First-principles data

r²SCAN gives orthorhombic Y₃PdZn₃ [Imm2, No. 44] a μ0M of 0.037 T and a P(EF) of 8 %. r²SCAN predicts that cubic Cu₃WSe₄ [P4̄3m, No. 215] has a μ0M of 0.065 T and a P(EF) of 98 %. r²SCAN predicts that Mn3Al [Fm-3m] has a μ0M of 0.74 T and a P(EF) of -8 %. r²SCAN gives tetragonal Ca₂CoNi₃As₄ [P4̄m2, No. 115] a μ0M of 0.14 T and a P(EF) of -11 %. In experiments on CsFeF3 (6H, P63/mmc), the saturation moment per atom is 0.28 μB. r2SCAN+U gives monoclinic CsFeF₃ [C2/c, No. 15] a μ0M of 0.19 T. r2SCAN+U gives MnAl2(PO4)2(OH)2·8H2O [P-1] a μ0M of 0.17 T. r2SCAN+U gives triclinic Cr₄O₃F₉ [P1, No. 1] a μ0M of 0.58 T. r²SCAN gives TlTi5Se8 [C2/m] a μ0M of 0.15 T and a P(EF) of 33 %. r²SCAN predicts that Co3As [Cmcm] has a μ0M of 1.13 T and a P(EF) of -27 %. r2SCAN+rVV10 predicts that rhombohedral Tl₃Ac₃US₈ [R3̄m, No. 166] has a μ0M of 0.049 T. r²SCAN predicts that hexagonal Eu₅Zr₃S₁₂ [P6̄2m, No. 189] has a μ0M of 0.83 T and a P(EF) of 100 %. r2SCAN+rVV10 gives C14H16CuN8O10 [P-1] a μ0M of 0.026 T.